First-principles data

- LiH2F3 in Pnma, #62: r²SCAN+rVV10 electron effective mass 0.66 electron masses
- KSn2Se4 in Cm: r²SCAN+rVV10 electron effective mass 0.71 electron masses
- MnCo3O8 in R-3m, #166: r²SCAN+U+rVV10 electron effective mass 7.40 electron masses
- IrZnBa2O6 in Fm-3m, #225: r²SCAN electron effective mass 1.90 electron masses